Simulation summary

When an I atom (bonded to C, and to 3 Cu of the surface) of intact adsorbed CF3I on clean Cu(111) (surface coverage 1.14 nm⁻²) is calculated with r2SCAN ΔSCF on r2SCAN+rVV10 geometries (remark: its lab check passed, but had no case like this), the core-level I 3d5/2 binding energy (from the Fermi level, calibrated to one measured line) is 620.17 eV.